DFT results

Formula  Symmetry  Theory  Result
tetragonal ScZrRuGa intermetallic  P4mm  r²SCAN  states at the Fermi level 0.32 per eV per atom
triclinic bismuth manganese indium oxide (Bi2MnInO6)  P1  r2SCAN+U  formation energy -1.63 eV per atom
trigonal Cr2AsTe6  P-31m  r2SCAN+rVV10  quadrupole coupling size (As) 5.66 MHz; highest NQR line (As) 2.83 MHz; field gradient Vzz (Te) 35.9 ×10²¹ V/m²; field gradient's asymmetry (Te) 0.42
triclinic lanthanum cobalt chromium oxide (La4Co3CrO12)  P-1  r2SCAN+U  formation energy -2.71 eV per atom
C12H9F3N2Si  P-1  r2SCAN+rVV10  electrons per atom (filled shells, C 2p) 2.8; band centre from the valence band top (filled shells, C 2p) -4.42 eV; electrons per atom (filled shells, F 2p) 5.6; band centre from the valence band top (filled shells, F 2p) -5.03 eV
trigonal SrNbSbO6  P-31c  r²SCAN  formation energy -2.55 eV per atom
monoclinic rubidium plutonium zirconium selenide (Rb3Pu2ZrSe6)  C2/m  r2SCAN+rVV10  mean Bader basin volume (Rb) 28.1 Å³; mean Bader basin volume (Pu) 22.3 Å³; mean Bader basin volume (Zr) 14.6 Å³; mean Bader basin volume (Se) 36.4 Å³
C15H11NO4S  P-1  r2SCAN+rVV10 shifted to the HSE06 gap  onset of direct absorption at 1 per μm 3.63 eV; computed onset above band gap 0.08 eV; onset of direct absorption at 10 per μm 3.63 eV; direct absorption at 589 nm 0.00 per μm; efficiency of an ideal solar cell 0.5 μm thick by direct absorption 0.8 %
monoclinic KTbP4O12  P21  r²SCAN  bulk modulus 56 GPa
La2Mg4PtCu  Amm2  r²SCAN  shear modulus 28.3 GPa; Young's modulus 72.6 GPa; Poisson ratio 0.28; density 5.61 g/cm³; hydrostatic bulk modulus 55.5 GPa; universal anisotropy index 0.92
orthorhombic chromium rhodium boride (Cr2RhB2)  Immm  r²SCAN  colour CIELAB (L*) 81; colour CIELAB (a*) -5; colour CIELAB (b*) 4; colour CIELAB (C*) 7
tetragonal ruthenium gallium germanide (Ru3GaGe2)  P4/mmm  r²SCAN  bulk modulus 231 GPa
triclinic C17H15ClO3S  P-1  r2SCAN+rVV10  hole mass (at 9° from [1−10]) 8.1 m_e; hole mass (at 19° from [110]) 18 m_e
orthorhombic palladium rhodium telluride (Pd3RhTe2)  Ibam  r²SCAN  unscreened plasma energy of free electrons 3.88 eV; least unscreened plasma energy over polarisations 3.31 eV; lowest plasmon 14.54 eV; plasmonic quality −ε1/ε2 at 633 nm 0.34; sunlight absorbed by an opaque piece 41 %; daylight through a 10 nm film 32 %
orthorhombic lanthanum uranium sulfide (La2US5)  Pnma  r²SCAN  site moments (U) 1.88 μB
monoclinic cesium palladium neptunium telluride (Cs2Pd2NpTe4)  C2/m  r2SCAN+rVV10  states at the Fermi level 0.55 per eV per atom